Computed values

V-W-Ni-Pt compound VW<sub>2</sub>Ni<sub>4</sub>Pt<sub>2</sub> [Immm] | r2SCAN | total magnetic moment per atom 0.00 μB per atom
cadmium tin telluride Cd<sub>14</sub>SnTe<sub>16</sub> [P-42m] | r2SCAN+rVV10 | total magnetic moment per atom 0.00 μB per atom
Lu-Co-Ni compound Lu<sub>15</sub>Co<sub>16</sub>Ni<sub>17</sub> [F-43m] | r2SCAN | total magnetic moment per atom 0.44 μB per atom
titanium vanadium arsenide Ti<sub>3</sub>V<sub>2</sub>As<sub>3</sub> [P6<sub>3</sub>/mcm] | r2SCAN+rVV10 (remark: the magnetic order is undecided) | total magnetic moment per atom 0.06 μB per atom